IrRhAl2 (P4/mmm) was studied in DFT (PBEsol), where its lowest optical-branch frequency at the BZ center (negative for an imaginary mode) equals 124.9 cm⁻¹.